DFT results

diamond cubic Si, nearest-neighbor Fe_i–Zn_Si pair, charge 0, spin 2, about Cs symmetry, nucleus: Si with 3 Si at 2.34 to 2.35 Å, 1 Zn at 2.43 Å and 1 Fe at 2.74 Å, 2.74 Å from the atom with the most spin
functional: DD-PBE0 on HSE06 geometries
remark: the isotropic part lacks core polarization
²⁹Si a_iso: -15.1 MHz
anisotropic ²⁹Si hyperfine constant b (A∥ = a + 2b): -1.88 MHz